Computed values

bare a-HfO2 slab, etch step SOCl2(g) → Cl (on 1 Hf) + SOCl (on 1 Hf and 1 O), with the surface's O-Hf formed, and Hf-O parted (SOCl2 breaking its S-Cl bond), cell area 1.19 nm² | rev-vdW-DF2//r2SCAN+rVV10 (remark: not checked against measurements; one patch of a glass that a learned potential made) | E_ads before reaction (negative = bound): -1.23 eV | reaction energy from the separated reactants to the product: -2.35 eV
the aqueous oxidation of the Si-Ge bond of SiH2-Ge on an edge of a ten-atom cage cut from silicon and capped with H, as on a (100) face, with Si elsewhere (a cluster model of SiGe) by peracetic acid, 3 further explicit waters, etchant at 1 mol/L, one-step oxidation | PBE0-D3(BJ)/SMD//B3LYP-D4 (remark: this method missed its lab check; a structure keeps a stray imaginary mode; ωB97M-V's barriers for Ge and SiGe are far above those from measured etch rates) | activation free energy at 25 °C (largest rise from the reactants or any earlier minimum): 102.0 kJ/mol | base-10 logarithm of the per-bond Eyring rate in s⁻¹ at 25 °C and an etchant concentration of 1 mol L⁻¹: -5.1
amorphous SiO2 with 1.4 free OH per nm², etch step (*O)2Si(OH)2 + H2O(g) → (*O)Si(OH)3 + *OH (H2O breaking the Si-O back bond; once the site has reacted with 1 H2O), at the Si that starts bonded to O at 1.61, O at 1.62, O at 1.63 and O at 1.63 Å, whose 1.63 Å bond breaks, 1.45 nm² cell | HSE06-D3(BJ)//r2SCAN+rVV10 (remark: r2SCAN+rVV10 missed its lab check on barriers; a higher saddle may lie on the way; one patch of a glass that a learned potential made; one site of one small amorphous model; the surface is metastable, as it has a lower form) | barrier height ΔE‡ above the adsorbed pre-reaction complex: 1.45 eV | energy of the transition state with respect to the infinitely separated reactants: 0.85 eV | reverse barrier: 1.07 eV
Ge dangling bond (backed by three O) with Sb in place of the Ge near the interface of GeO2 on Ge(001), depth in a-GeO2 = 3.6 Å, relative to interface 2 | HSE (remark: one site in one model; shallow levels aren't counted) | stable defect charge state q from VBM to CBM of Ge: 0.00 e
amorphous phase of CaMgSi2O6, reaction Si-O + HF → Si-F + H-O of one molecule with one Si-O bond, at the bond site of the lowest-energy saddle point identified | rev-vdW-DF2 on r2SCAN+rVV10 geometries (remark: barely checked against measurements; a learned potential made the glass; probably about 0.2 eV too low, to judge by coupled cluster on molecules; the search is unsure in glasses with a metal; the molecule may have easier ways to react; the attacked bond doesn't fully break; includes the molecule's move from another atom, where it may react more easily) | ΔE‡ relative to the molecule's lowest minimum beside the bond: 0.10 eV
sapphire (aluminum oxide), pair made of Zn incorporated on the Al sublattice and Zr incorporated on the Al sublattice (Zn_Al–Zr_Al), charge -1, spin 1/2, about C1 symmetry, nucleus: Zr with 6 O at 1.96 to 2.23 Å, part of the defect and with the most spin | r2SCAN on HSE06 geometries (remark: hardly checked against measurements for such a metal; much of the isotropic part may be the PAW potential's error; the isotropic part is numerically unsure by about 3 MHz; the orbital term is left out, and may be large; the isotropic part lacks core polarization; in a test radical the isotropic part was over 25% off the all-electron value) | isotropic hyperfine parameter a for zirconium-91: 146 MHz
polar Pca2₁ HfO2 containing Y on 6.25% of cation sites together with compensating O-site vacancies on 1.56% of O sites, (001) film, equibiaxial strain +2%, one SQS realization (Hf30Y2O63), lowest unconstrained path found for polarization switching in 32 f.u. | HSE06 on r2SCAN+rVV10 geometries (remark: the saddle is unconfirmed) | calculated bandgap (at the transition state): 5.2 eV
clean Rh(111) surface, band of the symmetric C-H stretch of CH2 bonded to C and Rh (mixed with the antisymmetric C-H stretch of CH3 bonded to C; symmetric C-H stretch of CH3 bonded to C; one mode per cell) at the reacting site after the step ZnEt2 → ZnEt* + Et*, simulation cell of 1.0 nm² | r2SCAN+rVV10 (remark: such values missed their lab check in r2SCAN+rVV10; the product may have lower forms) | harmonic vibrational wavenumber ν̃: 2980 1/cm | anharmonic frequency (Morse estimate): 2843 1/cm | harmonic band position after H → D exchange: 2164 1/cm
O on C's site near the interface of SiO2 on the polar faces of 4H-SiC, 3.6 Å into the 4H-SiC from interface 2, the C face, (000-1), of 4H-SiC against SiO2, at a site bonded to 4 Si | HISS (remark: one site in one model; the same calculation in HSE06 missed its lab check) | Hubbard U of the defect level, U_eff, with q = +1 as the middle charge state: -0.31 eV | Hubbard U of the defect level, U_eff, with q = 0 as the middle charge state: 2.32 eV
O-precovered Ru(0001) (11.8 O per nm²) with adsorbed BH2, A = 1.02 nm² | rev-vdW-DF2 (remark: this method missed its lab check on clean surfaces) | ΔE_form (ref. BH3(g) and H2(g)): -1.38 eV | adsorption energy relative to that on the clean surface (positive = destabilized): 0.92 eV
hydrogenated amorphous silicon carbide (SiC:H) with 42% H (modelled as Si40C44H60), reaction Si-Si + H2S → Si-SH + H-Si of one molecule with one Si-Si bond, at one 2.47 Å bond picked as typical, with the attacked Si bonded to 3 C and 1 Si, and the leaving Si to 3 C and 1 Si at angles of 101°, 110° and 119° to the bond | rev-vdW-DF2 on r2SCAN+rVV10 geometries (remark: the same calculation in r2SCAN+rVV10 missed its lab check on reaction energies; the glass is a bond-switching model) | product-state energy with the free molecule plus empty glass as the zero of energy (negative = more stable): 0.54 eV
diamond cubic silicon, pair made of substitutional In and a Cr interstitial (In_Si–Cr_i), N↑ − N↓ equivalent to 4 μB at q = +1 and 5 μB at q = 0 | HSE (remark: such energies were too low in their lab check) | vertical photoluminescence energy for electron capture at charge +1: 0.71 eV | vertical electron photoionization energy of the defect in charge state 0: 0.89 eV | Eem^vert (h⁺ capture, initial q = 0): 0.25 eV | vertical optical ionization energy, hole to the valence band, initial charge state +1: 0.43 eV
Mo((CH3)3CN)2(N(CH3)2)2 adsorbed on Mo(321) precovered with 5.4 CH3 per nm², A = 1.67 nm² | optB88-vdW//rev-vdW-DF2 (remark: the same calculation in rev-vdW-DF2 missed its lab check on clean surfaces; the layer rearranges into a higher form than its reference, and a lower one may exist; an adsorbed state may be short-lived; the search may have missed a lower arrangement of the layer) | adsorption energy ΔE_ads (exothermic negative): -1.78 eV | adsorption energy relative to that on the clean surface (positive = destabilized): 2.90 eV
splitting of chemisorbed SiHCH3 into adsorbed SiCH3 and a hydrogen adatom on Si-terminated Mo5Si3(110) | rev-vdW-DF2 (remark: this method missed its lab check) | activation barrier relative to the adsorbed reactant: 0.33 eV
SF6/h-BN (freestanding monolayer), non-dissociative adsorption, θ = 0.74 nm⁻² | rev-vdW-DF2//r2SCAN+rVV10 (remark: not checked against measurements) | adsorbate binding energy Eb (more negative = stronger binding): -0.19 eV
interstitially incorporated Ni in amorphous Y2O3, q = +1 e, averaged over the simulation cells | PBEsol on r2SCAN geometries (remark: not checked against measurements; a learned potential made the glass; a lower path may be missing) | Em (10 Å, from lowest-energy site): 2.24 eV